| crystal | space group | system | method | remark | result |
|---|---|---|---|---|---|
| the gas-phase reaction Al(iPr-amd)(C2H5)2 → Al(CH3CH(CH3)NC(CH2)NCH(CH3)CH3)(C2H5) + C2H6 | - | iPr-amd: N,N'-diisopropylacetamidinate | rev-vdW-DF2//PBE0-D3(BJ) | not checked against measurements | reaction enthalpy at 298 K 127.2 kJ mol⁻¹ |
| BAs | #216 | intrinsic stacking fault (ISF) on (111), with 10×10²⁰ free electrons per cm³ | r2SCAN | - | normal displacement across the fault (positive for expansion) 0.02 Å |
| a parallel bilayer of WS2 in AbA AbA stacking | - | under a vertical pressure of 0.5 GPa, sites lettered from the bottom, anions in capitals | LDA | not checked against measurements | ΔH relative to AbA BcB 82.59 meV per unit cell; vertical distance between the nearest atomic planes of adjacent layers 3.568 Å |
| amorphous Ga-Zn oxide (Ga:Zn = 2:1) | - | Ga atom (bonded to 4 O at 1.78 to 1.88 Å), defect-free, quenched sample 1 | r2SCAN | such values missed their lab check; a learned potential made the glass | quadrupole interaction constant C_Q of the ⁷¹Ga nucleus -18.4 MHz; EFG tensor asymmetry 0.85 |
| InP | F-43m | under a constant hydrostatic pressure of 8 GPa, in tension along [100], other stresses relaxed, stress and strain counted from the hydrostatic state | r2SCAN | - | relative change in volume ΔV/V0 under 1% tensile strain 0.2 %; relative change in volume ΔV/V0 under 2.5% tensile strain 0.5 %; relative change in volume ΔV/V0 under 5% tensile strain 0.9 %; relative change in volume ΔV/V0 under 7.5% tensile strain 1.4 %; relative change in volume ΔV/V0 under 10% tensile strain 2.0 %; relative change in volume ΔV/V0 under 12.5% tensile strain 2.6 % |
| Zn_Mo defect 2.1 Å below the Mo(110) surface | - | - | r2SCAN+rVV10 on rescaled rev-vdW-DF2 geometries | the same calculation in rev-vdW-DF2 missed its lab check on pure metals | substitutional formation energy E_form (Zn supplied by solid zinc, Mo removed to solid molybdenum) 0.64 eV; segregation energy ΔE_seg referenced to a like site 4.4 Å beneath the surface (negative values favour this site) 0.13 eV |
| interstitial C at the Si-terminated CoSi2(111)/N-terminated WC-type TaN(0001) coincidence interface | - | one solute atom per 0.86 nm², matched at 7:12 surface cells, rotated by 10.9°, TaN strained by -2.2% and -2.2% | RPBE | the same calculation in r2SCAN missed its lab check; an idealized interface, with no sites tried inside the TaN; a lower structure may exist; the clean interface may be only metastable; a lower, rearranged form isn't counted; the conductor would break within itself first; the fracture surfaces are metastable | ΔW_sep per solute atom (Rice-Wang), solute on the TaN fracture surface, negative for embrittlement 0.99 eV |
| gaseous ReOF3 | - | name: trifluorooxorhenium | ωB97X-D3(BJ) | - | R_Re–O 1.660 Å; shortest center-to-ligand Re-F distance 1.863 Å; longest center-to-ligand Re–F distance 1.873 Å; smallest F–Re–F bond angle 88 °; θ_max(F–Re–F) 134 °; F-Re-O bond angle (min.) 110 ° |
| ordered In0.125Al0.875N | #8 | hafnium-for-aluminum substitution, an ordered alloy, on the 4b site with 4 N neighbours at a mean 1.89 Å, with chemical potentials relative to the elements of -4.1 eV for Hf and -3.06 eV for Al | r2SCAN with HSE06 band edges | a lower state may be missing; not checked against measurements | defect formation energy at the valence band maximum (q = +1) -1.19 eV; formation energy with the Fermi level at midgap 1.07 eV |
| α-quartz SiO2 | - | palladium-for-silicon substitution, in its lowest form at each charge | HSEsol | the spin is unsure; the supercell may bias an open shell's anisotropy; not checked against measurements | minimum principal component of the elastic dipole tensor for q = 0 (positive = expansive) -6.2 eV; median of the three elastic dipole tensor eigenvalues for the defect with charge 0 (positive when the crystal tends to expand) 3.3 eV; highest principal component of the elastic dipole tensor, P_max (charge state 0, positive for expansion of the host) 6.6 eV |
| *CHC → *C2 + *H on t-WSi2(112) (tetragonal phase, Si-terminated) | - | - | optB88-vdW//rev-vdW-DF2 | the same calculation in rev-vdW-DF2 missed its lab check; a much lower path may exist | reaction barrier measured from the adsorbed reactant 1.89 eV |
| isolated Kr⁰–Tc⁰ atom pair | - | lowest electronic state found, head-on collision, by centre-of-mass energy | scalar-relativistic CCSD(T) | not checked against measurements | classical turning point at 3000 eV 0.462 Å |
| C2H4 adsorbed on the clean Ta(110) surface | - | coverage 0.81 per nm², intact | rev-vdW-DF2 | at best metastable, as a reacted form is lower in r2SCAN+rVV10 | shortest C_ads–Ta_surf bond distance 2.27 Å |
| the reaction SiF3N(CH3)2* → SiF2N(CH3)2* + F* on Si-terminated Mo3Si(110) | - | - | optB88-vdW//rev-vdW-DF2 | the same calculation in rev-vdW-DF2 missed its lab check; the barrier may be too low, as DFT didn't follow the whole path; DFT didn't follow the whole path | reaction barrier measured from the adsorbed reactant 0.43 eV; transition-state level on the energy profile, with the gas-phase reactant as zero -0.25 eV |
| OsO + O⁺ + 2e⁻ channel in the electron ionization of gas-phase OsO2 | - | - | PBE0-D3(BJ)//ωB97X-D3(BJ) | not checked against measurements; a ground state's spin is unsure; lacks the spin-orbit correction | thermodynamic threshold (T = 0 K) 20.27 eV |
| H2(ads) → 2 H(ads) on Ru(0001) | - | - | rev-vdW-DF2 | this method missed its lab check; it probably has a faster way to split | reaction barrier measured from the adsorbed reactant 0.04 eV; transition-state level on the energy profile, with the gas-phase reactant as zero -0.49 eV |
| cubic SrTiO3 | #221 | fluorine-for-oxygen substitution | DD-RSH-CAM | a further charge may be stable; this method missed its lab check | upper limit of the stable charge-state range 1 e; minimum stable charge q_min 0.00 e |
| two-layer H-MoTe2 slab in parallel orientation shearing from AbA-BcB to AbA-CaC stacking order | - | sites lettered from the bottom, anions in capitals | LDA | not checked against measurements | C11 (2D, monolayer) 96.5 N/m; C12 (2D, monolayer) 20.2 N/m |
| Si(100)-(2×1), with one H on each dimer atom | - | reaction Si-H* + Zr(NMe2)4 → Si-Zr(NMe2)3* + HNMe2 (ligand exchange on a hydrogen-ended surface), 1.18 nm² cell | r2SCAN+rVV10 | not checked against measurements | activation energy from the adsorbed state 0.48 eV; TS energy vs. separated reactants -0.19 eV; activation energy of the reverse reaction starting from the adsorbed products 0.57 eV; overall activation energy, largest rise from any state to a later one, with desorption included 0.52 eV |
| monoclinic HfO2 | #14 | gold-for-hafnium substitution, net spin 1 μB at charge -4 and 0 μB at charge -5 | HSE06 | it has rearranged away from the named sites; one charge is never the lowest (negative U); an unsure charge correction | mass-weighted atomic displacement between the relaxed -4 and -5 charge states 4.92 amu^½ Å; ΔR_max between charge states -4 and -5 0.33 Å |
| the gas-phase dissociation HfCl2(OtBu)⁺ → HfCl2 + OtBu⁺ (rearranged) | - | - | ωB97M-V//ωB97X-D3(BJ) | not checked against measurements | D(0 K) 4.15 eV |
| non-crystalline In–Ga–Zn oxide with [In]:[Ga]:[Zn] = 1:1:4 | - | In atom (bonded to 5 O at 2.06 to 2.29 Å), defect-free, quenched sample 1 | LAK on r2SCAN geometries | such values missed their lab check, which had only other elements; a learned potential made the glass | ¹¹⁵In quadrupolar coupling constant C_Q -206 MHz |
| a single Ir adatom at an A step (with a square microfacet) of Rh(111) | - | - | PBEsol | the same calculation in r2SCAN+rVV10 missed its lab check on barriers; the adatom is metastable, as it's lower once it enters or rearranges the surface | hop barrier on the terrace at the top of the step 0.258 eV; hopping activation energy along the base of the step 0.953 eV; activation energy for hopping down over the step edge, starting at the upper edge 0.774 eV; ΔEES for the hopping mechanism, ETS(descent) − ETS(terrace) 0.422 eV; downhill exchange barrier at the step, from the upper edge 0.204 eV; additional step-edge barrier for exchange descent, taken as descent saddle energy minus terrace saddle energy -0.148 eV |
| amorphous In-Ga-Zn oxide (In:Ga:Zn = 1:1:2) | - | Zn atom (bonded to 4 O; 3.71 Å from the defect) at interstitial H (charge +1; as a hydroxyl; nearest metals Zn at 2.4 Å, Zn at 2.6 Å, Zn at 2.9 Å, In at 2.9 Å and In at 3.4 Å) | r2SCAN | not checked against measurements; a learned potential made the glass; without the cell's charged background, about 0.2 eV higher per unit of positive charge; with the core hole its sign may differ | Zn 1s XPS binding energy shift (initial-state approximation) referenced to the mean of all Zn sites in the defect-free film 0.35 eV; Zn 1s BE shift (initial state only, same atom, defective minus pristine) 0.01 eV |
| all-amorphous HfO2-on-In3GaZn2O8 stack | - | O atom (bonded to 1 Sn at 2.06 Å, 1 Zn at 2.22 Å and 2 In at 2.25 to 2.40 Å; bonded to the added Sn; 4.5 Å into the amorphous In3GaZn2O8 from the interface) at Sn on In's site with added H (charge +2; 4.4 Å into the amorphous In3GaZn2O8 from the interface) in a stack | HSE06 ΔSCF | atoms' shifts narrowly missed their lab check; one small model of the interface | change in the same atom's O 1s binding energy on introducing the defect 0.72 eV |
| 4H-SiC | - | nickel-for-silicon substitution, on the hexagonal site of Si, net spin 1 μB at charge +1 and 2 μB at charge 0 | HSE06 | - | (+1/0) level relative to the valence band maximum 0.40 eV; (+1/0) level's depth below the conduction band minimum 2.74 eV |
| the gas-phase reaction SiCl4 → SiCl3 + Cl | - | - | a collision-limit estimate on r2SCAN-D4//PBE0-D3(BJ) | not checked against measurements | log10 of the upper limit to the high-pressure-limit rate constant (s⁻¹) at 200 °C -30.9; log10 of the upper limit to the high-pressure-limit rate constant (s⁻¹) at 300 °C -22.4; log10 of the upper limit to the high-pressure-limit rate constant (s⁻¹) at 400 °C -16.4 |
| MgO | Fm-3m | Be on Mg's site, neutral, Be relaxed off the site, 1e20 defects/cm³, 300 K, relaxation-time approximation | HSE06 (partly with r2SCAN force constants) + T-matrix and Boltzmann transport | the same calculation in r2SCAN missed its lab check | 50% accumulation frequency of the lattice thermal conductivity 5.5 THz; phonon MFP Λ at κ_cum/κL = 50% 33 nm |
| isolated F⁰–Hg⁰ atom pair | - | lowest electronic state found, classical scattering by the repulsive part of the potential, by centre-of-mass energy | scalar-relativistic Hartree-Fock | not checked against measurements | MTCS at 100 eV 3.41 Å²; MTCS at 300 eV 2.06 Å²; MTCS at 1000 eV 1.06 Å²; MTCS at 3000 eV 0.519 Å² |
| H-covered Ir(111) at a coverage of 5.2 H atoms/nm², starting from the clean surface | - | reaction 1/2 H2(g) → H(surface), 0.76 nm² cell | r2SCAN+rVV10 | this method missed its lab check | average reaction energy from zero to this coverage -0.60 eV; interval-averaged reaction energy (coverage from 3.9/nm² to the current coverage) -0.54 eV |
| isolated Mo⁰–Tl⁰ atom pair | - | lowest electronic state found, relative to the separate atoms | scalar-relativistic PBE0 | not checked against measurements | E_int at R = 0.9 Å 450.8 eV; E_int at R = 1 Å 282.8 eV |
| W(110) without adsorbates | - | one impact of a neutral 5 eV F atom, incident along the normal, aimed at a point 0.1 Å from the highest W atom, on a line that passes 0.10 Å from W at the top and 1.48 Å from W 2.1 Å below the top, slab at 0 K, depths below the host's highest atom, negative above it | r2SCAN molecular dynamics | one trajectory, not a mean | depth of the projectile at t = 41.4 fs -2.85 Å |